Simulation summary

## β-tritin tetranitride
PET-OMAD-S (machine-learned potential) results
C11: 151.2 GPa
C12: 108.9 GPa
C13: 68.74 GPa
C33: 238.0 GPa
C44: -15.65 GPa